PBEsol on rescaled r2SCAN geometries gives an extra C atom in amorphous Ta75Si25 (mean over cells, without zero-point energy) (remark: not checked against measurements; the glass itself settled at a site, which makes this unsure; a most stable site has a host atom moved to another place, and a lower one may have been missed; a learned potential made the glass) a heat of solution per atom at the most favorable site, relative to diamond of -1.72 eV.
RPBE on rescaled r2SCAN geometries predicts that an added fluorine atom in amorphous WSi2 (averaged over structural models, ZPE neglected) (remark: not checked against measurements; a cell of the glass isn't fully settled; a most stable site has a host atom moved to another place, and a lower one may have been missed; a learned potential made the glass) has a ΔE_sol per atom from F2(g) at the lowest-energy site of -2.29 eV.
PBEsol on rescaled r2SCAN geometries gives an added oxygen atom in amorphous Ru80P20 (averaged over structural models, ZPE neglected) (remark: not checked against measurements; a most stable site has a host atom moved to another place, and a lower one may have been missed; a learned potential made the glass) a ΔE_sol per atom from triplet O2(g) at the lowest-energy site of -0.72 eV.
PBEsol on rescaled r2SCAN geometries predicts that an extra N atom in amorphous Ru37Ta37N26 (in one cell, at the most stable site, with nearby atoms Ru 2.00, Ta 2.04, Ta 2.05, Ta 2.06 Å away, without zero-point energy) (remark: not checked against measurements; a learned potential made the glass) has a ΔE_sol per atom from N2(g) at the lowest-energy site of -1.43 eV.
RPBE on rescaled r2SCAN geometries predicts that an extra N atom in amorphous W2C (in one cell, at the most stable site, with nearby atoms W 2.02, W 2.05, W 2.07, W 2.13, W 2.55 Å away, without zero-point energy) (remark: not checked against measurements; a most stable site has a host atom moved to another place, and a lower one may have been missed; a learned potential made the glass) has a ΔE_sol per atom from N2(g) at the lowest-energy site of -0.92 eV.
PBEsol on rescaled r2SCAN geometries predicts that an added carbon atom in amorphous Ti42C17N41 (in one cell, at the most stable site, with nearby atoms N 1.33, C 1.45, Ti 2.11, Ti 2.38, Ti 2.60, Ti 2.67 Å away, without zero-point energy) (remark: not checked against measurements; a most stable site has a host atom moved to another place, and a lower one may have been missed; a learned potential made the glass) has a heat of solution per atom at the most favorable site, relative to diamond of -0.01 eV.
DFT-r2SCAN predicts that an added chlorine atom in amorphous Mo2C (single periodic cell, energetically preferred site, surrounded by Mo at 2.35, 2.40, 2.42, 2.47, 2.52 Å, static energies without ZPE) (remark: not checked against measurements; a site's energy may be too low, if the glass itself settled; a most stable site has a host atom moved to another place, and a lower one may have been missed; a learned potential made the glass) has a ΔE_sol per atom from Cl2(g) at the lowest-energy site of 0.39 eV.
RPBE on rescaled r2SCAN geometries predicts that an added bromine atom in amorphous Ti37Al27C36 (in one cell, at the most stable site, with nearby atoms Al 2.47, Al 2.76, Ti 2.77, Ti 2.77, Ti 2.87 Å away, without zero-point energy) (remark: not checked against measurements; a site's energy may be too low, if the glass itself settled; a most stable site has a host atom moved to another place, and a lower one may have been missed; a learned potential made the glass) has a ΔE_sol per atom from Br2(g) at the lowest-energy site of 0.66 eV.